[DD-PBE0 on HSE06 geometries] corundum (Al2O3), aluminum-site lanthanum neighboring aluminum-site germanium, spin-1/2 center with charge +2 and roughly C1 symmetry: net spin on all the Al atoms = -0.02 electrons, net spin on all the Ge atoms = 0.00 electrons, net spin on all the La atoms = 0.03 electrons, net spin on all the O atoms = 0.99 electrons
[r2SCAN on HSE06 geometries] diamond-cubic Ge [Fd-3m], Al on Ge's site next to N on Ge's site, at the measured lattice, charge -1, spin 1/2, about Cs symmetry (remark: this charge is never the stable one): net spin on all the Al atoms = 0.01 electrons, net spin on all the Ge atoms = 0.85 electrons, net spin on all the N atoms = 0.14 electrons
[r2SCAN on HSE06 geometries] wurtzite AlN [P6_3mc], aluminum-site chromium, charge state -2, total spin 5/2, approximate point group C3v: net spin on all the Al atoms = 0.39 electrons, net spin on all the Cr atoms = 4.14 electrons, net spin on all the N atoms = 0.48 electrons
[r2SCAN on HSE06 geometries] zircon (ZrSiO4), vacant oxygen site neighboring silicon-site aluminum, spin-1/2 center with charge +2 and roughly C1 symmetry: net spin on all the Al atoms = 0.00 electrons, net spin on all the O atoms = 1.02 electrons, net spin on all the Si atoms = 0.00 electrons, net spin on all the Zr atoms = -0.02 electrons
[PBEsol on HSE06 geometries] hafnon (HfSiO4), oxygen-site fluorine neighboring silicon-site aluminum, spin-1/2 center with charge +1 and roughly C1 symmetry: net spin on all the Al atoms = 0.00 electrons, net spin on all the F atoms = 0.00 electrons, net spin on all the Hf atoms = -0.03 electrons, net spin on all the O atoms = 1.04 electrons, net spin on all the Si atoms = -0.01 electrons
[PBEsol on HSE06 geometries] ferroelectric orthorhombic HfO2, oxygen-site fluorine neighboring hafnium-site aluminum, net charge -1, electron spin 1/2, host O site with 3 bonds to Hf averaging 2.10 Å, symmetry close to C1 (remark: this charge is never the stable one; the electron may be partly the host's own): net spin on all the Al atoms = 0.00 electrons, net spin on all the F atoms = 0.06 electrons, net spin on all the Hf atoms = 0.62 electrons, net spin on all the O atoms = 0.32 electrons
[DD-PBE0 on HSE06 geometries] α-quartz SiO2 [P3_221], silicon-site hafnium neighboring silicon-site aluminum, spin-1/2 center with charge 0 and roughly C1 symmetry (remark: HSE06, which gave the structure, may spread the hole too far): net spin on all the Al atoms = -0.01 electrons, net spin on all the Hf atoms = 0.00 electrons, net spin on all the O atoms = 1.02 electrons, net spin on all the Si atoms = 0.00 electrons